DFT results

rev-vdW-DF2 predicts that monolayer MoTe2 with an adsorbed Pt_2 cluster (lowest-energy structure found, unreacted with the surface) (remark: the same calculation in r2SCAN+rVV10 missed its lab check; the program warned about an electronic state) has an Eb = (E_slab + n E_atom − E_cluster/slab)/n of 3.50 eV.

GGA-PBEsol predicts that Mn_2 on bare Si(100)-p(2×2) featuring buckled surface dimers, no passivation (lowest-energy structure found, unreacted with the surface) (remark: the same calculation in r2SCAN+rVV10 missed its lab check) has an Eb = (E_slab + n E_atom − E_cluster/slab)/n of 3.44 eV.